Calculated properties

1. InAl2P3 in #9: HISS calculated electronic band gap 2.6 eV
2. Hf3TiIn (001) in #63, slab thickness = 8.7 Å: r2SCAN mean nearest-neighbour (NN) spacing 2.923 Å, slab thickness between the outermost nuclei 6.787 Å, minimum atomic pair distance r_min 2.760 Å
3. Hf3Pd2CuZn3 in #189: r2SCAN lattice parameter a 7.108 Å, c lattice constant 3.380 Å
4. Ta3In in #223, neutral indium antisite on the tantalum site, 32-atom simulation cell: r²SCAN+SOC D(E) averaged from about 0.4 eV below to about 0.4 eV above EF 0.969 states/eV per atom
5. RhPt2Zn (10-10) in #166, slab thickness = 7.9 Å: MACE-MPA-0 (machine-learned potential) specific surface energy 1.7 J m⁻²
6. MnPdTe4, (010) film, about 8 Å thick ({11-20} on the underlying hexagonal axes), with Fe for the outermost Mn: PBEsol mean nearest-neighbour (NN) spacing 2.560 Å, vertical height h between the lowest and highest atoms 5.986 Å, nearest-neighbor distance between a substituted site and the rest of the film 2.434 Å
7. barium disilicide (BaSi2) in #191, iron on the silicon site, site fraction 1/24: PBEsol substitution energy 0.1 eV
8. Sr5BiAs2 in #140, neutral vacancy on the strontium sublattice (3-fold site), 32-atom simulation cell: HSE06 D(E) averaged from about 0.4 eV below to about 0.4 eV above EF 0.220 states/eV per atom